DFT results

compound	system	theory	Wiberg bond index (WBI) for Mn–N(ammonia)
[Mn(NH3)6]2+ in water	high-spin octahedral, S = 5/2	ωB97M-V/SMD//B3LYP-D4 with no outer waters	0.17